[r²SCAN with HSE06 band edges] RuZn3 on 4H-SiC(000-1) (remark: this method failed its lab check): Ec − EF at the interface = 1.50 eV, EF − Ev at the interface = 1.64 eV
[r²SCAN with HSE06 band edges] VAu2 deposited on ZnO(10-10) (remark: this method failed its lab check): Ec − EF at the interface = -0.14 eV, EF − Ev at the interface = 2.64 eV